DFT results

Task: estimate the PET-OMat-S+D3(BJ) (machine-learned potential) result for V_Ga⁰ (site 3 of 4) in ordered GaTe₀.₂₅Se₀.₅S₀.₂₅ in P3m1 (vs. pure elements, 32 atoms/cell).
Answer: formation energy 1.20 eV

Task: estimate the PBE result for GeSi3 in C2.
Answer: density of states within about 0.2 eV of the Fermi level 0.101 states/eV per atom

Q: What does HSE06@PBE give for a (110)-oriented rutile germania surface (d_slab = 6.3 Å)?
A: The ionization energy is 9.45 eV.

Q: What does PBEsol give for CdHgScNa in P4mm?
A: The elastic constant C13 is 29.94 GPa, the elastic constant C33 is 49.74 GPa, the elastic constant C44 is 29.52 GPa, the Poisson's ratio (Hill average) is 0.286, the longitudinal speed of sound in a polycrystal is 3.018 km/s and the transverse speed of sound in a polycrystal is 1.653 km/s.

Task: estimate the PBE result for Nᵢ⁰ in Mo₂WC₃ in P6̄m2 (simulation box of 24 atoms).
Answer: density of states within about 0.4 eV of the Fermi level 0.188 states/eV per atom

Task: estimate the PBEsol result for a (0001)-oriented hcp copper surface (d_slab = 16.6 Å).
Answer: density of states within about 0.2 eV of the Fermi level 0.333 states/eV per atom

Task: estimate the vdW-DF result for the (11-20) surface of B2NP in R3m (5.8 Å film).
Answer: computed smallest direct gap 1.289 eV

Task: estimate the PBE result for a (100)-oriented niobium diarsenide surface in C2/m (d_slab = 4.1 Å) (remark: doubtful: it includes the strain energy of another functional's geometry).
Answer: surface energy 0.98 J/m2